orthorhombic In2SbN [Pna21] by r²SCAN -> volume 23 Å³/atom
orthorhombic Na3TlF6 [Pna21] by r²SCAN -> volume 14 Å³/atom
Li2Ni2H3 [Cmmm] by r²SCAN -> volume 7 Å³/atom
tetragonal K2CuV2O7 [P-421m] by r²SCAN+U -> volume 17 Å³/atom